Relaxed structures from a DFT study of RuCl(CO)2 adsorbed on Al/Ru-terminated RuAl(110)

They can include metastable forms and reference structures, such as a clean host or a free molecule. Learned potentials proposed many of the starting structures, and made any amorphous part.

A slab (Al32C2ClO2Ru33), relaxed in rev-vdW-DF2 with the first 32 atoms held:
70
Lattice="10.3674 0 0 -3.4558 9.7744 0 0 0 22.5" pbc="T T F"
Ru 0.864 1.222 6
Al 3.456 1.222 6
Ru 6.048 1.222 6
Al 8.639 1.222 6
Al 0 3.665 6
Ru 2.592 3.665 6
Al 5.184 3.665 6
Ru 7.776 3.665 6
Ru -0.864 6.109 6
Al 1.728 6.109 6
Ru 4.32 6.109 6
Al 6.912 6.109 6
Al -1.728 8.553 6
Ru 0.864 8.553 6
Al 3.456 8.553 6
Ru 6.048 8.553 6
Al 0 0 8.116
Ru 2.592 0 8.116
Al 5.184 0 8.116
Ru 7.776 0 8.116
Ru -0.864 2.444 8.116
Al 1.728 2.444 8.116
Ru 4.32 2.444 8.116
Al 6.912 2.444 8.116
Al -1.728 4.887 8.116
Ru 0.864 4.887 8.116
Al 3.456 4.887 8.116
Ru 6.048 4.887 8.116
Ru -2.592 7.331 8.116
Al 0 7.331 8.116
Ru 2.592 7.331 8.116
Al 5.184 7.331 8.116
Ru 0.886 1.206 10.213
Al 3.476 1.244 10.242
Ru 6.059 1.211 10.196
Al 8.68 1.237 10.233
Al -0.001 3.622 10.233
Ru 2.589 3.669 10.212
Al 5.174 3.654 10.235
Ru 7.773 3.667 10.213
Ru -0.85 6.102 10.196
Al 1.741 6.128 10.203
Ru 4.339 6.096 10.209
Al 6.92 6.122 10.235
Al -1.742 8.526 10.242
Al 3.442 8.534 10.203
Ru 0.847 8.565 10.201
Ru 6.043 8.555 10.212
Al 6.956 2.37 12.226
Al -1.644 4.87 12.226
Al 5.176 0.023 12.331
Al 1.743 2.433 12.318
Ru 0.9 4.899 12.262
Al 3.422 4.935 12.303
Al -0.024 7.331 12.331
Al 5.128 7.347 12.303
Ru 2.553 7.359 12.316
Ru 4.32 9.736 12.262
Al -3.441 9.764 12.318
Ru -0.85 9.765 12.289
Ru 4.349 2.492 12.418
Ru 7.739 7.287 12.418
Ru -0.846 2.431 12.503
Ru 5.966 4.945 12.498
C 5.715 3.421 13.881
C 7.319 5.69 13.881
Ru 7.693 3.724 14.203
O 4.889 2.931 14.657
O 7.506 6.631 14.657
Cl 9.499 2.446 14.947

A slab (Al32C2ClO2Ru33), relaxed in rev-vdW-DF2 with the first 32 atoms held:
70
Lattice="10.3674 0 0 -3.4558 9.7744 0 0 0 22.5" pbc="T T F"
Ru 0.864 1.222 6
Al 3.456 1.222 6
Ru 6.048 1.222 6
Al 8.639 1.222 6
Al 0 3.665 6
Ru 2.592 3.665 6
Al 5.184 3.665 6
Ru 7.776 3.665 6
Ru -0.864 6.109 6
Al 1.728 6.109 6
Ru 4.32 6.109 6
Al 6.912 6.109 6
Al -1.728 8.553 6
Ru 0.864 8.553 6
Al 3.456 8.553 6
Ru 6.048 8.553 6
Al 0 0 8.116
Ru 2.592 0 8.116
Al 5.184 0 8.116
Ru 7.776 0 8.116
Ru -0.864 2.444 8.116
Al 1.728 2.444 8.116
Ru 4.32 2.444 8.116
Al 6.912 2.444 8.116
Al -1.728 4.887 8.116
Ru 0.864 4.887 8.116
Al 3.456 4.887 8.116
Ru 6.048 4.887 8.116
Ru -2.592 7.331 8.116
Al 0 7.331 8.116
Ru 2.592 7.331 8.116
Al 5.184 7.331 8.116
Ru 0.868 1.218 10.212
Ru 6.051 1.22 10.213
Al 8.65 1.233 10.236
Al 3.457 1.265 10.233
Al -0.02 3.643 10.242
Al 5.144 3.65 10.232
Ru 2.57 3.681 10.213
Ru 7.765 3.676 10.196
Ru -0.847 6.096 10.2
Al 1.742 6.136 10.242
Ru 4.324 6.107 10.212
Al 6.926 6.128 10.203
Al -1.741 8.533 10.203
Al 3.448 8.539 10.236
Ru 0.85 8.56 10.196
Ru 6.029 8.566 10.209
Al 5.098 0.017 12.226
Al 6.868 2.516 12.225
Al 1.713 2.453 12.319
Al -1.72 4.863 12.331
Ru 0.851 4.897 12.289
Al 3.441 4.898 12.318
Ru 6.047 4.925 12.261
Ru -2.553 7.302 12.316
Al 0.024 7.33 12.33
Al 5.239 7.314 12.302
Al -3.422 9.726 12.301
Ru -0.901 9.761 12.262
Ru 9.475 2.394 12.418
Ru 2.627 7.374 12.418
Ru 4.303 2.456 12.503
Ru 4.403 9.717 12.498
C 8.109 1.464 13.884
C 3.046 8.97 13.878
Ru 6.131 1.164 14.202
O 8.936 1.959 14.656
O 2.864 8.032 14.659
Cl 4.329 2.447 14.946

A slab (Al32C2ClO2Ru33), relaxed in rev-vdW-DF2 with the first 32 atoms held:
70
Lattice="10.3674 0 0 -3.4558 9.7744 0 0 0 22.5" pbc="T T F"
Ru 0.864 1.222 6
Al 3.456 1.222 6
Ru 6.048 1.222 6
Al 8.639 1.222 6
Al 0 3.665 6
Ru 2.592 3.665 6
Al 5.184 3.665 6
Ru 7.776 3.665 6
Ru -0.864 6.109 6
Al 1.728 6.109 6
Ru 4.32 6.109 6
Al 6.912 6.109 6
Al -1.728 8.553 6
Ru 0.864 8.553 6
Al 3.456 8.553 6
Ru 6.048 8.553 6
Al 0 0 8.116
Ru 2.592 0 8.116
Al 5.184 0 8.116
Ru 7.776 0 8.116
Ru -0.864 2.444 8.116
Al 1.728 2.444 8.116
Ru 4.32 2.444 8.116
Al 6.912 2.444 8.116
Al -1.728 4.887 8.116
Ru 0.864 4.887 8.116
Al 3.456 4.887 8.116
Ru 6.048 4.887 8.116
Ru -2.592 7.331 8.116
Al 0 7.331 8.116
Ru 2.592 7.331 8.116
Al 5.184 7.331 8.116
Ru 0.88 1.221 10.203
Al 3.463 1.228 10.187
Ru 6.055 1.202 10.189
Al -0.004 3.636 10.227
Ru 2.58 3.674 10.216
Al 5.161 3.652 10.226
Ru 7.771 3.679 10.203
Ru -0.863 6.109 10.202
Al 1.728 6.126 10.205
Ru 4.324 6.095 10.214
Al 6.908 6.124 10.238
Al -1.726 8.54 10.245
Al 3.472 8.55 10.231
Ru 0.87 8.559 10.21
Ru 6.053 8.554 10.208
Al 8.672 1.228 10.265
Al 6.873 2.402 12.158
Ru 2.682 0.063 12.286
Al 1.687 2.448 12.336
Al -1.626 4.846 12.264
Ru 0.89 4.896 12.279
Al 3.415 4.925 12.306
Ru 2.556 7.343 12.305
Al -0.035 7.351 12.336
Al 5.123 7.369 12.306
Al -3.339 9.735 12.282
Al 5.254 0.006 12.355
Ru 7.854 0.013 12.384
Ru 4.327 2.47 12.425
Ru 5.97 4.944 12.449
Ru 7.733 7.286 12.399
Ru 9.491 2.409 12.495
C 5.511 3.324 13.837
C 7.285 5.559 13.927
Ru 7.615 3.614 14.138
Cl 8.565 1.371 14.492
O 7.521 6.59 14.565
O 5.465 3.316 15.067

A slab (Al32C2ClO2Ru33), relaxed in rev-vdW-DF2 with the first 32 atoms held:
70
Lattice="10.3674 0 0 -3.4558 9.7744 0 0 0 22.5" pbc="T T F"
Ru 0.864 1.222 6
Al 3.456 1.222 6
Ru 6.048 1.222 6
Al 8.639 1.222 6
Al 0 3.665 6
Ru 2.592 3.665 6
Al 5.184 3.665 6
Ru 7.776 3.665 6
Ru -0.864 6.109 6
Al 1.728 6.109 6
Ru 4.32 6.109 6
Al 6.912 6.109 6
Al -1.728 8.553 6
Ru 0.864 8.553 6
Al 3.456 8.553 6
Ru 6.048 8.553 6
Al 0 0 8.116
Ru 2.592 0 8.116
Al 5.184 0 8.116
Ru 7.776 0 8.116
Ru -0.864 2.444 8.116
Al 1.728 2.444 8.116
Ru 4.32 2.444 8.116
Al 6.912 2.444 8.116
Al -1.728 4.887 8.116
Ru 0.864 4.887 8.116
Al 3.456 4.887 8.116
Ru 6.048 4.887 8.116
Ru -2.592 7.331 8.116
Al 0 7.331 8.116
Ru 2.592 7.331 8.116
Al 5.184 7.331 8.116
Ru 0.871 1.218 10.217
Al 3.453 1.233 10.239
Ru 6.047 1.222 10.195
Al 8.64 1.226 10.204
Al 5.181 3.649 10.246
Al 0.012 3.672 10.226
Ru 2.596 3.659 10.209
Ru 7.774 3.669 10.209
Ru -0.864 6.099 10.182
Ru 4.335 6.105 10.202
Al 6.925 6.121 10.234
Al 3.464 8.526 10.226
Ru 6.051 8.549 10.213
Al -1.743 8.551 10.227
Ru 0.866 8.563 10.198
Al 1.752 6.101 10.262
Al -0.031 7.296 12.15
Al 1.827 9.744 12.243
Ru 7.795 0.001 12.289
Al 10.319 0.054 12.301
Al 6.879 2.441 12.332
Al 1.659 2.493 12.315
Ru 9.459 2.474 12.293
Al 3.53 4.848 12.267
Al -1.698 4.912 12.338
Ru 6.089 4.898 12.293
Al 5.152 7.324 12.334
Ru 4.271 2.389 12.414
Ru 0.905 4.908 12.405
Ru -2.587 7.376 12.409
Ru 2.502 0.068 12.494
Ru 2.571 7.287 12.46
C -1.244 8.263 13.84
C 3.871 0.759 13.904
Ru 0.743 8.55 14.146
Cl 1.654 6.294 14.5
O 4.072 1.754 14.611
O -2.042 7.835 14.68

A slab (Al32C2ClO2Ru33), relaxed in rev-vdW-DF2 with the first 32 atoms held:
70
Lattice="10.3674 0 0 -3.4558 9.7744 0 0 0 22.5" pbc="T T F"
Ru 0.864 1.222 6
Al 3.456 1.222 6
Ru 6.048 1.222 6
Al 8.639 1.222 6
Al 0 3.665 6
Ru 2.592 3.665 6
Al 5.184 3.665 6
Ru 7.776 3.665 6
Ru -0.864 6.109 6
Al 1.728 6.109 6
Ru 4.32 6.109 6
Al 6.912 6.109 6
Al -1.728 8.553 6
Ru 0.864 8.553 6
Al 3.456 8.553 6
Ru 6.048 8.553 6
Al 0 0 8.116
Ru 2.592 0 8.116
Al 5.184 0 8.116
Ru 7.776 0 8.116
Ru -0.864 2.444 8.116
Al 1.728 2.444 8.116
Ru 4.32 2.444 8.116
Al 6.912 2.444 8.116
Al -1.728 4.887 8.116
Ru 0.864 4.887 8.116
Al 3.456 4.887 8.116
Ru 6.048 4.887 8.116
Ru -2.592 7.331 8.116
Al 0 7.331 8.116
Ru 2.592 7.331 8.116
Al 5.184 7.331 8.116
Ru 0.864 1.233 10.21
Al 3.479 1.219 10.204
Ru 6.052 1.211 10.204
Al 8.621 1.221 10.231
Ru 2.593 3.666 10.207
Al 5.185 3.655 10.22
Ru 7.79 3.674 10.215
Ru -0.876 6.108 10.221
Al 1.733 6.116 10.17
Ru 4.324 6.102 10.219
Al 6.911 6.122 10.221
Al -1.727 8.546 10.25
Ru 6.041 8.547 10.192
Ru 0.859 8.553 10.208
Al 3.454 8.555 10.228
Al -0.006 3.666 10.254
Al 6.854 9.771 12.199
Al 1.847 2.425 12.266
Ru 4.357 2.38 12.323
Al 6.861 2.523 12.276
Ru 6.017 4.94 12.292
Al 8.583 4.919 12.321
Al 0.03 7.315 12.304
Ru 2.579 7.253 12.279
Al 1.741 9.71 12.348
Ru 7.759 0.069 12.397
Al 3.463 4.832 12.356
Ru 0.842 4.856 12.404
Ru -2.583 7.343 12.406
Al 5.163 7.386 12.352
Ru -0.845 9.724 12.403
Ru 9.456 2.464 12.499
C 0.311 3.553 13.784
C -2.056 9.095 13.906
Ru 0.916 1.202 14.17
Cl 8.676 1.07 14.447
O -2.26 8.017 14.504
O 0.532 3.246 14.961
